Calculated properties

A Hf–Ge defect pair (Hf_{Zr}–Ge_{Zr}) in baddeleyite (ZrO₂) (charge -1, spin 1/2, about C1 symmetry, nucleus: Zr with 7 O at 2.04 to 2.28 Å, 3.65 Å from the atom with the most spin) was studied in HSE06 (remark: this charge is never the stable one; the isotropic part lacks core polarization), where its Zr-91 spin-dipolar hyperfine constant A_dip (A∥ = A_iso + 2A_dip) equals -1.43 MHz.
Within PBEsol on HSE06 geometries, a vacancy–Mg defect pair (V_{O}–Mg_{Hf}) in ordered Hf₀.₅Zr₀.₅O₂ (Pc, #7) (polar orthorhombic phase, Hf and Zr in alternate (001) planes, charge -1, spin 1/2, on the O site with 2 Hf and 1 Zr at a mean 2.11 Å, about C1 symmetry, nucleus: Zr with 7 O at 2.04 to 2.28 Å, 3.54 Å from the atom with the most spin) (remark: the isotropic part lacks core polarization) is found to have a Zr-91 spin-dipolar hyperfine constant A_dip (A∥ = A_iso + 2A_dip) of -0.61 MHz.